[GW (G0W0@PBE)] zincblende ZnS, strained +2.25% in shear between [001] and [110]: computed direct gap Eg,dir = 3.316 eV; vs experiment: unstrained ZnS (sphalerite, F-43m): band gap 3.54 eV (298 K)
[GW (G0W0@PBE)] B3 ZnO, +3% biaxial strain parallel to (111): computed direct gap Eg,dir = 1.574 eV; vs experiment: unstrained ZnO (zinc blende, F-43m): band gap 3.27 eV
[GW (G0W0@PBE)] cooperite (PtS), -2% biaxial strain parallel to (001): computed direct gap Eg,dir = 1.160 eV; vs experiment: PtS (tetragonal, B17, P42/mmc): band gap 0.64 eV (polycrystal, thermal gap, p-type)
[PBE+D3(BJ)] ZnSiN2 (R3m): computed direct gap Eg,dir = 0.720 eV